## δ-molybdenum mononitride (space group P63mc)
r2SCAN meta-GGA results
remark: doubtful: it includes the strain energy of another functional's geometry
heat of formation: -0.53 eV atom⁻¹
measured: MoN (phase not stated): formation enthalpy = -70 kJ/mol